At the GGA-PBEsol level, the band of the antisymmetric deformation of CH3 bonded to Si (6 modes per cell) at the reacting site after the step O-H* + SiMe3(NMe2) → O-SiMe3* + HNMe2 on α-quartz SiO2(10-10) with a vicinal silanol density of 7.6 nm⁻² (1.3 nm² surface cell) (remark: not checked against measurements; the product may have lower forms; rough, from few k-points) shows an in-plane IR intensity per cell (x + y) of 8.4 km/mol.